Simulation summary

Compound; System; Functional; Remark; Energy of molecular adsorption, with negative values meaning bound [eV]
bare W(110) slab; triethylaluminium adsorbed, 1.13 nm² cell; optB88-vdW//r2SCAN+rVV10; "not checked against measurements; a lower, reacted state exists"; -2.13
bare Cu(111) slab; "bis(ethylcyclopentadienyl)ruthenium adsorbed on a full inhibitor layer of ethanol (bound by EtOH → C2H5O* + ½ H2; 4.7 per nm²), less one molecule per cell,, 1.48 nm² cell"; optB88-vdW//r2SCAN+rVV10; not checked against measurements; -0.93
amorphous HfO2 with 6.7×10¹⁴ OH/cm²; "(cyclopentadienyl)tris(dimethylamido)hafnium adsorbed on a full inhibitor layer of 2,2,6,6-tetramethyl-3,5-heptanedione (enol) (bound by Hthd + OH* → C11H19O2* + H2O; 1.7 per nm²), 1.19 nm² cell"; ωB97M-V//r2SCAN+rVV10; "not checked against measurements; one patch of a glass that a learned potential made"; -0.89
amorphous SiO2 with 4.1 OH per nm²; HfI4 adsorbed, 1.45 nm² cell; ωB97M-V//r2SCAN+rVV10; "not checked against measurements; one patch of a glass that a learned potential made; the reference surface relaxed to a lower form; the slab has a lower form"; -1.52
bare Ru(0001); 1,2,4-triazole adsorbed, 1.01 nm² cell; rev-vdW-DF2//r2SCAN+rVV10; this method missed its lab check on desorption; -1.29
amorphous Al2O3 with 7.2 OH per nm²; bis(ethylcyclopentadienyl)ruthenium adsorbed, 1.11 nm² cell; r2SCAN+rVV10; "not checked against measurements; includes a surface proton's move; one patch of a glass that a learned potential made; the slab has a lower form"; -1.15
bare TiN(100) surface; "dicarbonyl(methylcyclopentadienyl)(nitrosyl)molybdenum adsorbed on a full inhibitor layer of bis(dimethylamino)dimethylsilane (bound by SiMe2(NMe2)2 → SiC4H12N* + C2H6N*; 1.1 per nm²), less one molecule per cell,, 1.78 nm² cell"; r2SCAN+rVV10; "not checked against measurements; its electronic state is in doubt"; -3.07
β-Si3N4(0001) with 6.0 OH/nm² and 6.0 NH/nm²; "tetrakis(dimethylamido)hafnium adsorbed on a full inhibitor layer of (dimethylamino)trimethylsilane (bound by SiMe3(NMe2) + H* → SiC3H9* + C2H7N; 2.0 per nm²), less one molecule per cell,, 1.50 nm² cell"; optB88-vdW//r2SCAN+rVV10; "not checked against measurements; the slab has a lower form"; -1.57